Simulation summary

MoWN2 (11-20) in P3m1, trigonal (5.8 Å thick film) was studied in DFT-PBEsol, where its mean distance to the nearest neighbour equals 1.955 Å, its distance between the film's outermost nuclei equals 4.651 Å and its shortest distance between two atoms equals 1.916 Å. The (100) surface of BaAl4 in I4/mmm (9.0 Å film) was studied in DFT-PBEsol, where its mean distance to the nearest neighbour equals 2.830 Å, its distance between the film's outermost nuclei equals 6.994 Å and its shortest distance between two atoms equals 2.640 Å. Within PBE+rVV10L, PdTiSi2 (010) in P21/m, monoclinic (7.0 Å thick film) is found to have a work function of 4.6 eV. Zn3Cd2MgO6 in P31m, trigonal was studied in DFT-PBEsol, where its electron effective mass equals 0.13 m_e. Within MS2, a two-dimensional crystal of CoZnBr4 is found to have a magnetic moment of 0.5 μB/atom. Zn2SSe (11-20) in R3m, rhombohedral (5.8 Å thick film) was studied in SevenNet-l3i5 (machine-learned potential), where its surface energy equals 0.4 J/m2. Within DFT (LDA), ilmenite-type TiZnO3 (0001) (18.4 Å thick film) is found to have an electron affinity of 3.5 eV. GaTeCl in Pnnm was studied in PBE+D3, where its hole mass (harmonic mean over directions) equals 0.357 m_e. TiHfCN in P3m1, trigonal was studied in PET-OMAD-S (machine-learned potential), where its volume equals 11 Å³/atom. A neutral O-site vacancy (next to 2 Ti) in tetragonal TiBaO3 in P4mm, tetragonal (30-site supercell) was studied in rSCAN (remark: doubtful), where its net spin moment of the cell equals 1.966 μB. V2InTlO6 in R3, rhombohedral was studied in DFT-PBEsol, where its density equals 3.570 g/cm³, its mean distance to the nearest neighbour equals 1.774 Å, its lattice constant a equals 5.928 Å, its lattice constant c equals 23.71 Å, its mean distance from In to its 3 nearest neighbours equals 2.048 Å and its mean distance from Tl to its 3 nearest neighbours equals 2.188 Å. Within TPSS, a neutral Si-site vacancy (next to 4 Sn) in SnGeSi in P3m1, trigonal (24-atom simulation cell, with respect to the elemental phases) (remark: doubtful: it includes the strain energy of another functional's geometry) is found to have a formation energy of 1.0 eV.